Computed values

optB88-vdW//rev-vdW-DF2 predicts that the SiH<sub>2</sub>OH* ⟶ SiH<sub>2</sub>* + OH* dissociation on the mixed Ru/Si-terminated (110) facet of RuSi (CsCl type) (remark: the same calculation in rev-vdW-DF2 missed its lab check; the saddle is mainly another motion than the bond's breaking) has an intrinsic activation energy of the surface step, from the adsorbed reactant of 1.20 eV.
RPBE//rev-vdW-DF2 predicts that IrF<sub>3</sub>_ad → IrF<sub>2</sub>_ad + F_ad on IrSi (011) (Si-terminated, axes b < a < c) (remark: further bonds break past the saddle) has an intrinsic activation energy of the surface step, from the adsorbed reactant of 0.10 eV.
RPBE//rev-vdW-DF2 gives the reaction Al(N(CH3)2)2* → Al(N(CH3)2)* + N(CH3)2* on Al-terminated RuAl(100) an intrinsic activation energy of the surface step, from the adsorbed reactant of 0.98 eV.
rev-vdW-DF2 gives the dissociation of SiH<sub>3</sub>N(C(CH<sub>3</sub>)(NCH<sub>3</sub>))(CH<sub>3</sub>)* into SiH<sub>2</sub>N(C(CH<sub>3</sub>)(NCH<sub>3</sub>))(CH<sub>3</sub>)* and H* on Ni-terminated δ-Ni<sub>2</sub>Si(100) (cell axes b < a < c) (remark: this method missed its lab check; it probably has a faster way to split) an intrinsic activation energy of the surface step, from the adsorbed reactant of 0.01 eV and a transition-state energy referenced to the vapor-phase reactant of -2.81 eV.
RPBE//rev-vdW-DF2 gives the reaction Cu(P(CH3)3)* → Cu* + P(CH3)3* on Al-terminated θ-CuAl2(001) an intrinsic activation energy of the surface step, from the adsorbed reactant of 0.92 eV.
optB88-vdW//rev-vdW-DF2 predicts that the reaction CH2C(CH)CH2* → CH2CCH2* + CH* on Al/Ir-terminated IrAl(110) (remark: the same calculation in rev-vdW-DF2 missed its lab check) has an intrinsic activation energy of the surface step, from the adsorbed reactant of 0.69 eV.
r²SCAN+rVV10//rev-vdW-DF2 gives dissociation of adsorbed AlClI<sub>2</sub> into adsorbed AlI<sub>2</sub> and an adsorbed Cl atom on Al-terminated γ-TiAl(110) (remark: the same calculation in rev-vdW-DF2 missed its lab check; the slab's lower magnetic state isn't used) an intrinsic activation energy of the surface step, from the adsorbed reactant of 0.20 eV and a transition-state energy referenced to the vapor-phase reactant of -2.15 eV.
rev-vdW-DF2 gives the reaction Ni(CH3N(CH3)CH2CHN(CH3)CH3)Cl2* → NiCl2* + CH3N(CH3)CH2CHN(CH3)CH3* on Al/Ni-terminated NiAl(110) (remark: this method missed its lab check; the barrier may be far too high, as the path may not begin at the reactant's lowest pose) an intrinsic activation energy of the surface step, from the adsorbed reactant of 1.19 eV.
r²SCAN+rVV10//rev-vdW-DF2 gives the splitting of surface-bound CH<sub>3</sub>NH<sub>2</sub> into surface-bound CH<sub>3</sub>NH and one hydrogen adatom on the silicon/titanium-terminated (131) face of C54 TiSi<sub>2</sub> (a-axis shortest, c-axis longest) (remark: the same calculation in rev-vdW-DF2 missed its lab check) an intrinsic activation energy of the surface step, from the adsorbed reactant of 1.08 eV and a transition-state energy referenced to the vapor-phase reactant of -0.67 eV.
r²SCAN+rVV10//rev-vdW-DF2 gives cleavage of adsorbed SiI into coadsorbed I and Si on an Mo(110) surface with a preexisting Si coverage of 16.9 nm⁻² (periodic surface cell of 1.12 square nanometres) (remark: the same calculation in rev-vdW-DF2 missed its lab check on clean surfaces' barriers; the surface itself rearranges; the barrier may be too high, as the path starts above the reactants' lowest state; the saddle has no imaginary mode on a rigid slab) an intrinsic activation energy of the surface step, from the adsorbed reactant of 0.43 eV.
RPBE//rev-vdW-DF2 predicts that *WOF<sub>4</sub> → *WOF<sub>3</sub> + *F on t-WSi<sub>2</sub>(112) (tetragonal phase, Si-terminated) (remark: the saddle is mainly another motion than the bond's breaking) has an intrinsic activation energy of the surface step, from the adsorbed reactant of 0.45 eV and a transition-state energy referenced to the vapor-phase reactant of 0.43 eV.
rev-vdW-DF2 gives the elementary step MoOCl<sub>2</sub>* + * → MoCl<sub>2</sub>* + O* on Mo<sub>5</sub>Si<sub>3</sub>(110) with Si termination (remark: this method missed its lab check) an intrinsic activation energy of the surface step, from the adsorbed reactant of 0.82 eV.